First-principles data

* Ag2SiS3 [P21/c]: r2SCAN (remark: without LO-TO splitting) ω_max(Γ) 592 1/cm